Formula; Symmetry; Theory; Remark; top zone-centre optical mode [cm⁻¹]
hexagonal MoB2; P63/mmc, no. 194; MACE-MPA-0 (machine-learned potential); without LO-TO splitting; 837
monoclinic Y6AlN7; C2/m, no. 12; PBE; without LO-TO splitting; 565